DFT results

DFT-PBEsol gives Li substituting for Na in rock-salt NaF (Fm-3m) (1 in 16) an a of 4.596 Å, a ⟨d⟩ from the doped site to its 6 NNs of 2.192 Å and a volume change per atom of -2.003 %.
DFT (r2SCAN) gives In on the Ge site (next to 3 Ge and 1 Si) in ordered Ge0.4Si0.6 (C2/m, monoclinic) (1 in 12) an a of 6.791 Å, a unit cell dimension b of 3.924 Å, a unit cell dimension c of 16.25 Å, a ⟨d⟩ from the doped site to its 4 NNs of 2.549 Å and a volume change per atom of 1.491 %.
DFT-PBE gives Ga substituting for Pt (site 1 of 3) in Pt3NiSi4 (Pm) (8.33% Ga) an a of 5.517 Å, a unit cell dimension b of 3.596 Å, a unit cell dimension c of 5.925 Å, a ⟨d⟩ from the doped site to its 10 NNs of 2.670 Å and a volume change per atom of 0.687 %.
DFT (r2SCAN) gives Pd on the Ni site (next to 4 Co, 4 Fe and 4 Ni) in MnFeCo3Ni3 (P4mm, tetragonal) (16.7% Pd) an a of 3.580 Å, a unit cell dimension c of 7.187 Å, a ⟨d⟩ from the doped site to its 12 NNs of 2.554 Å and a volume change per atom of 3.151 %.
PBE+D3(BJ) gives P substituting for S (site 2 of 7) in W4S7Te (P3m1) (1 in 21) an a of 3.200 Å, a unit cell dimension c of 24.31 Å, a ⟨d⟩ from the doped site to its 3 NNs of 2.425 Å and a volume change per atom of -0.858 %.
PBE+D3(BJ) gives Al substituting for Mo (site 2 of 2) in NbWMo2Se8 (P3m1) (25% Al) an a of 3.330 Å, a unit cell dimension c of 25.34 Å, a ⟨d⟩ from the doped site to its 6 NNs of 2.507 Å and a volume change per atom of 0.976 %.
DFT-PBEsol predicts that Te on the Se site (site 1 of 2) in ordered CdS0.6Se0.4 (Cm, monoclinic) (1 in 6) has an a of 7.278 Å, a unit cell dimension b of 4.202 Å, a unit cell dimension c of 17.35 Å, a ⟨d⟩ from the doped site to its 4 NNs of 2.745 Å and a volume change per atom of 1.348 %.
DFT-PBE predicts that ordered Sc0.5Al0.5N (R-3m, rhombohedral) has an a of 3.055 Å, a unit cell dimension c of 14.81 Å, a density of 4.159 g/cm3, an average nearest-neighbor distance ⟨d_NN⟩ of 2.127 Å and a Sc–neighbour distance averaged over the 6 closest atoms of 2.209 Å.
DFT-PBEsol predicts that S on the N site in LaNiBN (P4/nmm, tetragonal) (12.5% S) has an a of 3.756 Å, a unit cell dimension c of 7.377 Å, a mean shortest interatomic distance from the doping site of 1.901 Å and a volume change per atom of 2.902 %.
r2SCAN+rVV10 gives GeSb2Te4 (R3m, rhombohedral) an a of 4.247 Å, a unit cell dimension c of 42.01 Å, a density of 6.275 g/cm3, an average nearest-neighbor distance ⟨d_NN⟩ of 2.970 Å and an average spacing between neighboring layers of 14.00 Å. When GeSb2Te4 (stable, layered, R-3m) is measured, the density is 6.467 g/cm³ (calculated from lattice parameters).
DFT (LDA) predicts that MoN (P63/mmc, hexagonal) has an a of 2.818 Å and a unit cell dimension c of 11.23 Å.
DFT (r2SCAN) gives Sb on the P site (next to 4 Ga) in ordered Ga0.75Al0.25P (P-4m2, tetragonal) (1 in 16) an a of 3.894 Å, a unit cell dimension c of 10.98 Å, a ⟨d⟩ from the doped site to its 4 NNs of 2.554 Å and a volume change per atom of 2.269 %.
DFT-PBEsol gives IrPtSi2 (Pmn21, orthorhombic) an a of 3.537 Å, a unit cell dimension b of 5.421 Å, a unit cell dimension c of 6.018 Å, a density of 12.77 g/cm3, an average nearest-neighbor distance ⟨d_NN⟩ of 2.400 Å and a min. internuclear distance of 2.399 Å.
DFT-PBE gives Pb substituting for Ag in Mg2PdAg (P4/mmm) (1 in 8) an a of 3.240 Å, a unit cell dimension c of 6.777 Å, a ⟨d⟩ from the doped site to its 14 NNs of 3.137 Å and a volume change per atom of 2.181 %.
DFT-PBE predicts that ordered Mg0.5Cd0.5Te (P-4m2, tetragonal) has an a of 4.648 Å and a unit cell dimension c of 6.540 Å.
DFT-PBE predicts that S on the N site in Cu4SnN4 (P-43m, cubic) (1 in 16) has an a of 4.849 Å, a ⟨d⟩ from the doped site to its 5 NNs of 2.374 Å and a volume change per atom of 2.558 %.